Simulation summary

V2Fe5SiB2 in P4/mbm by r2SCAN -> modulus of rigidity 199 GPa, Young's modulus 486 GPa, Poisson ratio 0.22, crystal density 7.39 g/cc, incompressibility K 292 GPa, universal anisotropy 0.02
Sr2AcAlO5 in I4/mcm by r2SCAN -> electron density-of-states effective mass 2.1 m₀, conduction band effective density of states N_c at room temperature 7.9e+19 cm^-3, spacing of the two lowest CBs 0.54 eV, effective hole mass 2.0 m₀, m*_DOS,h 6.0 m₀, effective density of states at the valence band edge at room temperature 3.7e+20 cm^-3
C17H12N2O in P-1 by r2SCAN+rVV10 -> effective mass of holes at 10° to the c-axis 1.8 m₀, effective mass of holes at 8° to the a-axis 2.6 m₀
ScAgGa in C2/m by r2SCAN -> N(E_F) 0.45 per eV per atom
Pa2TeO8 in C2/m by r2SCAN -> bulk modulus B 161 GPa
CdAl2GeO6 in C2/c by r2SCAN shifted to the HSE06 gap -> n (λ = 589 nm, E at 5° to a) 1.73, RI at 589 nm (along b) 1.75, refractive index at 589 nm nearly normal to the ab plane 1.80
Tb4Ni11In20 in C2/m by r2SCAN -> indium 5p occupation number per atom 2.2, centre of gravity of the occupied In 5p states with respect to the Fermi energy -3.35 eV
UPd2Al3 in P6/mmm by r2SCAN -> bulk resistivity times mean free path along the axis where the product is largest 23.2 ×10⁻¹⁶ Ω m²
Ni5Zn in Pmmn by r2SCAN with spin–orbit coupling -> magnetocrystalline anisotropy constant 0.31 MJ/m³, magnetic anisotropy ΔE 0.026 meV per magnetic atom, μ₀H_a 1.7 T, hardness parameter κ 1.35, theoretical maximum energy product 43 kJ/m³, magnetization due to electron spin 0.47 T
YTi2Si2 in I4/mmm by r2SCAN -> Y-4d N(E_F) per eV per Y atom 0.32, Ti-3d N(E_F) per eV per Ti atom 0.50, Si-3p N(E_F) per eV per Si atom 0.093
RbGa3 in I-4m2 by r2SCAN -> ΔE(VB1–VB2) 0.39 eV
KNaUF6 in P-3 by r2SCAN+U -> calculated energy gap 2.06 eV